DFT results

formula, system, functional, remark, result
decomposition of surface-bound BF3 to surface-bound BF2 and fluorine adatom on Rh(111), -, RPBE//rev-vdW-DF2, -, energy of the transition state relative to the gas-phase reactant 1.53 eV
elementary step SiH2I2* → SiH2I* + I* on Si-terminated MoSi2(10-11) (hexagonal phase), -, RPBE//rev-vdW-DF2, the surface itself rearranges, energy of the transition state relative to the gas-phase reactant 0.87 eV
reaction Ru(C6H6)(chd)* → Ru(chd)* + C6H6* on Ru(0001) precovered with 3.8 NH per nm², "1.59 nm² cell, chd: 1,3-cyclohexadiene", rev-vdW-DF2, "this method missed its lab check on clean surfaces' barriers; the path may rise further; any barrier to entering the layer is left out; only an estimate, as no saddle converged", energy of the transition state relative to the gas-phase reactant -0.17 eV
the reaction Mo((CH3)3CN)2(N(CH3)2)2* → Mo((CH3)3CN)(N(CH3)2)2* + (CH3)3CN* on Mo(110) precovered with 4.6 O per nm², 1.75 nm² cell, RPBE//rev-vdW-DF2, -, "energy of the transition state relative to the gas-phase reactant 0.70 eV; energy of the transition state less that on the clean surface, both relative to the gas 0.92 eV"
the reaction C6H6* → cyclo[CCHCHCHCHCH]* + H* on Si-terminated C54-TiSi2(111) precovered with 18.4 Si per nm², 1.36 nm² cell, rev-vdW-DF2, "this method missed its lab check on clean surfaces' barriers; the surface itself rearranges; the layer rearranges into a lower form than its reference; the layer is metastable; only an estimate, as no saddle converged", energy of the transition state relative to the gas-phase reactant -0.07 eV
the reaction CH3OH* → CH2OH* + H* on Ir(111) precovered with 13.6 F per nm², 1.03 nm² cell, rev-vdW-DF2, this method missed its lab check on clean surfaces' barriers; any barrier to entering the layer is left out, energy of the transition state relative to the gas-phase reactant -1.31 eV